Computed values

Within r²SCAN, the (10-11) surface of InO₂Sn [R-3m, #166] is found to have a WF of 4.41 eV. Within PBEsol, the (011) surface of post-perovskite IrNaO₃ is found to have a WF of 5.28 eV. Within r²SCAN, the (11-20) surface of GaNb₂Ni₃ [P6₃/mmc, #194] is found to have a WF of 4.53 eV. The (11-22) surface of Ge₃Th₅ [P6₃/mcm, #193] was studied in r2SCAN+rVV10, where its WF equals 3.26 eV. Within PBEsol, the (10-10) surface of Ge₃LaV [P6₃/mmc, #194] is found to have a WF of 3.91 eV. The (101) surface of Hg₈In₃K₃ [Immm, #71] was studied in r2SCAN+rVV10, where its WF equals 3.19 eV. The (311) surface of Cr₂W [Fd-3m, #227] (NM calculation) was studied in r²SCAN, where its WF equals 4.59 eV. The (101) surface of RuIr2 [Immm] was studied in r²SCAN, where its WF equals 5.37 eV. The (101) surface of AsCeO [I4/mmm, #139] was studied in r²SCAN, where its WF equals 3.77 eV. Within r²SCAN, the (110) surface of PtW [Fd-3m, #227] is found to have a WF of 4.78 eV. The (221) surface of B2 CuSc was studied in r²SCAN, where its WF equals 3.27 eV. Within r²SCAN, the (110) surface of CePd₂Sn₃ [Pbcm, #57] is found to have a WF of 4.01 eV. The (121) surface of BNi₃ [Pnma, #62] (NM calculation) was studied in r²SCAN, where its WF equals 5.07 eV. The (010) surface of Al5Ge [Cmmm] was studied in r²SCAN, where its WF equals 4.39 eV. The (331) surface of OsSc₂Zn [Fm-3m, #225] was studied in r²SCAN, where its WF equals 3.59 eV. As measured, B6Y (Pm-3m) has a work function of 2.2 eV (apparent (Richardson) work function, thermionic emission). Within r²SCAN, the (211) surface of B₆Y [Pm-3m, #221] is found to have a WF of 4.41 eV. The (221) surface of BeNbRu₂ [Fm-3m, #225] was studied in r²SCAN, where its WF equals 4.35 eV. The (103) surface of PdTiZr [P4/nmm, #129] was studied in r2SCAN+rVV10, where its WF equals 4.10 eV. The (100) surface of Mg6PtAg5 [Cmmm] was studied in r²SCAN, where its WF equals 4.07 eV. The (201) surface of CuEr₄S₃ [Cmmm, #65] was studied in r²SCAN, where its WF equals 2.97 eV. Within r2SCAN+rVV10, the (10-10) surface of Cd₃Sc [P6₃/mmc, #194] is found to have a WF of 4.24 eV. The (210) surface of TiRh2Cu [Fm-3m] was studied in r2SCAN+rVV10, where its WF equals 4.38 eV. The (0001) surface of CO₂Zr₆ [P-31m, #162] was studied in r²SCAN, where its WF equals 3.83 eV. Within r2SCAN+D4, the (0001) surface of Y3C [R-3m] is found to have a WF of 3.63 eV.